Simulation summary

ZrNbN in P4/nmm | PET-OMat-S (machine-learned potential) | formation energy per atom -1.17 eV/atom